Within DFT-HSE06, orthorhombic Zr2SeS [Imma] (remark: doubtful: it includes the strain energy of another functional's geometry) is found to have a formation energy of -1.48 eV/atom.
Gd on the Y site (site 2 of 2) in monoclinic Y3BiTe2 [C2/m] (1 in every 15 substituted) was studied in DFT-PBEsol, where its lattice constant a equals 7.506 Å, its lattice constant b equals 13.00 Å, its lattice constant c equals 4.352 Å, its mean distance from the doped site to its 6 nearest neighbours equals 3.088 Å and its change in volume per atom equals 0.232 %.